DFT results

KHg₂In₂ in I4/mmm was studied in linear response in PBEsol, where its electron-phonon coupling constant equals 0.77. ordered Zr₀.₅Ti₀.₅N in R3̄m was studied in anisotropic Eliashberg theory in r2SCAN, where its anisotropic Migdal–Eliashberg critical temperature Tc calculated with r²SCAN equals 13.7 K. Within r2SCAN+rVV10, BiCrS₃ in R3c is found to have a ρ_calc of 5.70 g/cm³, an energy above the convex hull of competing phases of 92 meV atom⁻¹ and a cohesive energy per atom of 3.77 eV per atom. Within anisotropic Eliashberg theory in PBEsol, rutile-type IrO₂ is found to have a Tc (aniso. Eliashberg) of 0.0 K. KN₃ in P4/mmm was studied in DFT-r2SCAN, where its theoretical E_gap equals 4.1 eV. Within optB86b-vdW, AsTe₃ in R3̄m is found to have a heat of formation of 0.0 eV per atom. Within DFT-r2SCAN, TmTl₆ in Fm3̄m is found to have an average volume per atom of 30 Å³ per atom. (HF)3(NF3) in P21 was studied in the Bethe-Salpeter equation for an X-ray absorption spectrum (on r2SCAN's bands), where its BSE-calculated cross-section σ at the first peak of the nitrogen K-edge NEXAFS spectrum equals 25.26 Mb. Y₃Pd₂Pt₄In₃ in I4/mmm was studied in DFT-r2SCAN, where its spectral bandwidth of optical hyperbolicity equals 0.00 eV, its C* (CIE L*C*h) equals 41, its L* colour parameter equals 83, its a* value equals 1, its b* value equals 41 and its plasma energy (minimum over polarisation directions) equals 5.04 eV. AgCdScI6 in P1 was studied in DFT-HSE06, where its theoretical E_gap equals 2.9 eV. Hg₂SiO₄ in Fddd was studied in r2SCAN+rVV10, where its electron band mass equals 0.43 m_0. Na2SrZnBi2 in R-3m was studied in DFT-HSE06, where its heat of formation equals -0.5 eV per atom.